NbWV2S8 (space group No. 187), AFM, alternating (0001) planes by LDA -> density of states within about 0.4 eV of the Fermi level 0.557 states/eV per atom, largest spin moment on one atom 0.006 μB
GeSSe (space group No. 9), under uniaxial strain of -2% in the [001] direction by PET-OMAD-S (machine-learned potential) -> energy relative to the unstrained cell 1.256 meV/atom, uniaxial stress, positive in tension -0.769 GPa
In2AlGaN4 (space group Cm) by GGA-PBEsol -> lattice constant a 12.24 Å, lattice constant b 3.326 Å, lattice constant c 5.807 Å, density 6.076 g/cm³, mean distance to the nearest neighbour 1.975 Å, β of the conventional cell 117.8 °
RuCoAl2 (space group I41/amd) by GGA-PBE -> density of states within about 0.4 eV of the Fermi level 0.539 states/eV per atom
PbFBr (space group No. 129) by PBE+D3 -> calculated band gap 2.6 eV
Al4P3As (space group No. 38) by GFN1-xTB (tight binding) -> volume 21 Å³ per atom
TaVO5 (space group No. 6) by GGA-PBEsol -> lattice constant a 3.786 Å, lattice constant b 3.636 Å, lattice constant c 6.410 Å, density 5.999 g/cm³, mean distance to the nearest neighbour 1.819 Å, β of the conventional cell 102.0 °
Li2TeO3 (space group No. 15) by PBE+D3(BJ) -> lattice constant a 4.999 Å, lattice constant b 9.544 Å, lattice constant c 13.08 Å, density 4.053 g/cm³, mean distance to the nearest neighbour 1.900 Å, β of the conventional cell 95.51 °
Si5Ge3 (space group No. 215), under biaxial strain of +2.4% in the (111) plane by GGA-PBE -> volume 22 Å³ per atom
Ge3Sc2Se3Te3 (space group No. 12), 1 GPa by GGA-PBE (remark: doubtful: the gap is so narrow that the bands may be inverted) -> hole mass (harmonic mean over directions) 0.340 m_e
Sr3ZrOsO7 (space group I4mm) by r²SCAN+rVV10 -> magnetic moment 0.2 μB per atom
Co2NiGe6 (space group No. 164) by MS2 -> calculated band gap 0.0 eV